Computed values

| Formula | Symmetry | System | Method | Remark | Result | experiment |
|---|---|---|---|---|---|---|
| YAsO | P4/nmm | - | DFT-r2SCAN | - | ρ 5.42 g/cm³; cohesive energy of the solid 5.78 eV atom⁻¹; density of states at the Fermi level 0.105 per eV per atom | - |
| YZr2N3 (01-12) | P-3m1 | slab: large | RPBE | - | RPBE-calculated hydrogen adsorption energy ΔE_H* -0.16 eV | - |
| TlSr2Cr2OsO12 | C2/c | - | DFT-r2SCAN | the magnetic order is undecided | maximum atomic magnetic moment μ_max 0.32 μ_B; saturation magnetisation μ_0M_s 0.04 T; energy change from FM to the most stable non-FM ordering 0.0 meV per magnetic atom | - |
| La3Al2CrO9 | C2 | - | DFT-r2SCAN | - | volume per atom 11.2 Å^3/atom | - |
| ThSi2 (thorium disilicide) | I41/amd | - | DFT-r2SCAN | - | ΔEf -0.61 eV atom⁻¹ | formation enthalpy = -42 kcal/mol, or -0.607 eV/atom (Cc (tetragonal, α), 298 K) |
| MoIrB | Pnma | (101) surface | DFT-r2SCAN | - | vacuum work function 4.89 eV | - |
| AlO(OH) (aluminium oxide hydroxide) | R3m | - | r2SCAN+rVV10 | - | ΔEf -2.52 eV atom⁻¹ | AlO(OH) (boehmite, Cmcm): formation enthalpy = -983.57 kJ/mol (298 K) |
| La2O2Te (lanthanum oxytelluride) | I4/mmm | - | G0W0 from r2SCAN | - | bandgap calculated with G0W0 3.28 eV | - |
| In2TiO3 | Pnma | - | DFT-r2SCAN | with most of the surface rearranged | Wulff-shape surface energy Σγ_hkl A_hkl/ΣA_hkl 0.24 J/m^2; Wulff area ratio A_{hkl}/A_total for the dominant form 75 %; degree of flatness of the equilibrium particle shape 1.28; elongation ratio of the Wulff shape 1.67; Wadell sphericity of the Wulff polyhedron 0.81; formation energy E_f of 5 nm NPs -2.029 eV atom⁻¹ | - |
| Ga4BN5 | P-4m2 | - | DFT-r2SCAN | - | ΔEf -0.62 eV atom⁻¹ | - |
| Sc3CoGa2 (110) | P4/mmm | - | DFT-r2SCAN | - | surface energy σ 1.50 J/m^2 | - |
| Li2In4GaAlSb4Te4 | P-42m | neutral indium monovacancy (VIn) | r2SCAN+rVV10 | - | vacancy-induced change in total magnetic moment 0.00 μ_B | - |
| CsRbMo3Tc3Sb3Se3 | P21/m | - | DFT (LDA) | - | bulk modulus 35 GPa | - |
| FeTiN2 | Pnma | - | DFT-r2SCAN | - | ΔEf -1.01 eV atom⁻¹ | - |
| NiIn8Se6 (101) | Pnnm | no spin | r2SCAN+rVV10 | - | surface energy σ 0.51 J/m^2 | - |
| Au2SiO3 | P41 | - | DFT-HSE06 | - | calculated energy band gap 2.90 eV | - |